Calculated properties

We ran r2SCAN with semicore states on a Zn atom (bonded to 4 O at 1.90 to 2.08 Å) in amorphous oxide of Ga and Zn in the atomic ratio 1:2 (defect-free, melt-quenched sample 7) (remark: such values missed their lab check; a learned potential made the glass; the sign means little, as η is near 1) and found that its nuclear quadrupole coupling constant C_Q of ⁶⁷Zn is -16.5 MHz.

We ran HSE06 on r2SCAN geometries on a Zn atom (bonded to 4 O; 3.98 Å from the defect) at interstitial H (charge +1; as a hydroxyl; nearest metals Ga at 2.4 Å, Ga at 2.5 Å, Zn at 2.6 Å, Zn at 2.7 Å and Ga at 2.9 Å) in amorphous indium gallium zinc oxide with an atomic ratio of In:Ga:Zn = 1:3:6 (remark: such values missed their lab check; a learned potential made the glass) and found that its nuclear quadrupole coupling constant C_Q of ⁶⁷Zn is 27.7 MHz.

We ran LAK on r2SCAN geometries on a Zn atom (bonded to 4 O at 1.98 to 2.06 Å) in amorphous oxide of In and Zn in the atomic ratio 1:2 (defect-free, melt-quenched sample 6) (remark: such values missed their lab check; a learned potential made the glass) and found that its nuclear quadrupole coupling constant C_Q of ⁶⁷Zn is 16.2 MHz.

We ran LAK on r2SCAN geometries on a Zn atom (bonded to 5 O; 3.75 Å from the defect) at an O vacancy holding one H (charge -1; as H on metal; the missing O was bonded to 1 In and 3 Zn; nearest metals In at 1.7 Å, Zn at 1.9 Å, Zn at 2.0 Å, Zn at 2.2 Å and Zn at 3.1 Å) in amorphous oxide of In and Zn in the atomic ratio 1:3 (remark: such values missed their lab check; a learned potential made the glass; it may ionize in a larger cell; metals trap two of the electrons, and in HSE06 such forms are almost never as stable as charge +1) and found that its nuclear quadrupole coupling constant C_Q of ⁶⁷Zn is -14.3 MHz.

We ran r2SCAN on a Zn atom (bonded to 4 O; 3.82 Å from the defect) at an O vacancy with one H 4.0 Å away (charge -1; as H on metal; the missing O was bonded to 2 Ga and 2 Zn; the metals nearest to the vacant site are Ga at 1.3 Å, Zn at 1.8 Å, Zn at 2.1 Å, Zn at 3.2 Å and Zn at 3.4 Å) in amorphous oxide of Ga and Zn in the atomic ratio 1:1 (remark: such values missed their lab check; a learned potential made the glass; metals trap two of the electrons; the sign means little, as η is near 1) and found that its nuclear quadrupole coupling constant C_Q of ⁶⁷Zn is 11.0 MHz and its quadrupole asymmetry parameter η is 0.90.